Computed values

Crystal, System, Method, Remark, Result
Σ13 (001) twist grain boundary in fcc Ir, -, RPBE, the same calculation in r2SCAN missed its lab check, grain boundary energy 1.276 J/m²
Si-terminated IrSi(011) slab with one O atom substituted for Si in its uppermost atomic plane, "unit cell with b < a < c, O leaves the site during geometry optimization", r2SCAN+rVV10 on rescaled rev-vdW-DF2 geometries, "the same calculation in rev-vdW-DF2 missed its lab check on pure metals; a whole plane shifted sideways, so it may depend on the slab's size", "substitution energy (O taken from gaseous H2O minus H2, Si returned to solid Si) 3.01 eV; segregation energy (from the like site 4.5 Å deep, negative if this site is favored) -2.01 eV"